Computed values

[r2SCAN meta-GGA] Pd4Al3Ge [R3]: electric field gradient (EFG) V_zz at aluminum nuclei = -1.64 ×10²¹ V/m², η_Q(Al) = 0.31, absolute value of eQV_zz/h at the aluminum nucleus = 5.82 MHz, maximum aluminum nuclear quadrupole resonance (NQR) frequency = 1.72 MHz, electric field gradient (EFG) V_zz at germanium nuclei = -5.43 ×10²¹ V/m², η_Q(Ge) = 0.00
[r2SCAN meta-GGA] YbMn2As2 [P-3m1]: 5d orbital population per Yb atom (occupied states) = 1.9, 4f orbital population per Yb atom (occupied states) = 13.8, ytterbium 4f band centre (filled states only, Fermi level at zero) = -0.33 eV, 3d orbital population per Mn atom (occupied states) = 5.5, manganese 3d band centre (filled states only, Fermi level at zero) = -3.82 eV, 4s orbital population per As atom (occupied states) = 1.5
[r2SCAN+rVV10] La3ZnN [R-3c]: absorption cross section per unit volume of a small sphere in water from 400 to 700 nm = 24 μm²/μm³, absorption cross section per unit volume of a small sphere in water from 700 to 1350 nm = 5.8 μm²/μm³
[r2SCAN shifted to the HSE06 gap] Ba2Zn3As2O2 [I4/mmm]: refractive index for 589 nm light polarised normal to the c axis = 3.09, n (E ∥ c, λ = 589 nm) = 3.31
[r2SCAN meta-GGA] Y2Au3Ga5 [Cmc21]: d_NN(Au–Ga) = 2.56 angstrom, d_NN(Y–Au) = 2.93 angstrom, d_NN(Y–Ga) = 3.01 angstrom
[r2SCAN meta-GGA] Y2ZrRh2 [Immm]: V/N = 22.1 A^3/atom
[r2SCAN meta-GGA] Sc2MgAg3 [P-3m1]: CIE 1976 lightness = 73, a* = 4, b* = 2, C* = 5
[r2SCAN meta-GGA] La6Ga11NbO28 [C2]: V/N = 13.1 A^3/atom
[r2SCAN meta-GGA] Ca2Pt4CuGa3 [P-4m2]: V/N = 18.2 A^3/atom
[r2SCAN+rVV10 shifted to the HSE06 gap] GeP2S6 [R3]: refractive index for 589 nm light polarised normal to the c axis = 3.14, n (E ∥ c, λ = 589 nm) = 2.71
[r2SCAN meta-GGA] ScPd2Pb [Fm-3m]: V/N = 18.3 A^3/atom
[r2SCAN+rVV10] Rb4BrCl3 [Cmmm]: energy above hull (E_hull) = 8 meV/atom, cohesive energy (E_coh) = 3.29 eV atom⁻¹, mass per unit volume = 3.02 g/cm³
[r2SCAN+rVV10] LaBi5 [Cmmm]: V/N = 31.2 A^3/atom
[r2SCAN meta-GGA] NaNbO3 [Pmn21]: hole effective mass along [100] = 2.4 m_e, c-axis hole mass m_h,c = 4.6 m_e, hole effective mass along the b axis = 4.7 m_e
[r2SCAN+rVV10] C8H11N4NaO8 [P-1]: formation energy = -0.76 eV atom⁻¹
[r2SCAN+rVV10] Li2AgPuBr8 [P-1]: formation energy = -1.27 eV atom⁻¹
[r2SCAN+rVV10] C14H13NO3S [P-1]: average Bader volume per C atom = 10.3 Å3, average Bader volume per H atom = 5.9 Å3, average Bader volume per O atom = 17.2 Å3, average Bader volume per N atom = 13.5 Å3, average Bader volume per S atom = 5.6 Å3
[r2SCAN meta-GGA] Mg2PdAu4Zn [P4/mmm]: electric field gradient (EFG) V_zz at palladium nuclei = -3.76 ×10²¹ V/m², η_Q(Pd) = 0.00, absolute value of eQV_zz/h at the palladium nucleus = 59.9 MHz, maximum palladium nuclear quadrupole resonance (NQR) frequency = 18.0 MHz, electric field gradient (EFG) V_zz at zinc nuclei = -0.22 ×10²¹ V/m², η_Q(Zn) = 0.00
[r2SCAN meta-GGA] Mg6AuSn2 [Immm]: Im ε_inter at ħω = 0.5 eV = 47, Im ε_inter at ħω = 0.75 eV = 25, Im ε_inter at ħω = 1 eV = 20, Im ε_inter at ħω = 1.25 eV = 13, Im ε_inter at ħω = 1.5 eV = 12, Im ε_inter at ħω = 2 eV = 7.6
[r2SCAN meta-GGA] KAgTeF6 [P3]: 3p orbital population per K atom (occupied states) = 6.0, occupied K 3p band center relative to the valence band maximum = -10.68 eV, 4d orbital population per Ag atom (occupied states) = 9.9, occupied Ag 4d band center relative to the valence band maximum = -0.67 eV, 5s orbital population per Te atom (occupied states) = 1.6, occupied Te 5s band center relative to the valence band maximum = -8.44 eV
[r2SCAN meta-GGA] Ca2AuSn3 [Fmmm]: computed electronic band gap = 0.00 eV
[r2SCAN meta-GGA] LaFeSb2 [Pmma]: electric field gradient (EFG) V_zz at iron nuclei = -2.45 ×10²¹ V/m², η_Q(Fe) = 0.54
[r2SCAN meta-GGA] SrWO4 [P4/nbm]: in-plane (ab) electron effective mass = 1.6 m_e, electron effective mass m_e* along the c direction = 1.3 m_e
[r2SCAN meta-GGA] MnAsS [Pmn21]: Mn 3d contribution to N(E_F) in states per eV per Mn atom = 0.32, As 4s contribution to N(E_F) in states per eV per As atom = 0.013, As 4p contribution to N(E_F) in states per eV per As atom = 0.43, S 3p contribution to N(E_F) in states per eV per S atom = 0.10
[r2SCAN+rVV10] Tl2AgNbS4 [Fddd]: a-axis electron effective mass = 0.95 m_e, electron effective mass m_e* along the c direction = 1.0 m_e, electron mass parallel to the b-axis = 1.3 m_e
[r2SCAN meta-GGA] Sc2PdZn [Fm-3m]: bare plasma frequency ω_pl = 5.17 eV, RMS Fermi velocity = 5.76 ×10⁵ m/s, product of resistivity and mean free path = 10.8 ×10⁻¹⁶ Ω m²
[r2SCAN+rVV10] Y7SbP5 [Cmcm]: formation energy = -1.70 eV atom⁻¹
[HSE06 hybrid DFT] Pb4P6N12S [I-43m]: computed electronic band gap = 3.12 eV
[r2SCAN meta-GGA] BaCu2Ge3O9·H2O [Cmcm]: electron effective mass m* = 4.10 m_e
[r2SCAN meta-GGA] Nb14MoZn [P4/mmm]: stiffness coefficient c11 = 251 GPa, stiffness coefficient c12 = 138 GPa, stiffness coefficient c13 = 135 GPa, stiffness coefficient c33 = 255 GPa, stiffness coefficient c44 = 17.7 GPa, stiffness coefficient c66 = 7.1 GPa
[r2SCAN+U] Li3TiV2O6 [P-1]: a-axis electron effective mass = 0.89 m_e, effective electron mass at 14° to the b* axis = 4.0 m_e, m_e* at 19° from c = 13 m_e
[r2SCAN meta-GGA] Sr2PtRuO6 [C2/m]: stiffness coefficient c46 = 3.2 GPa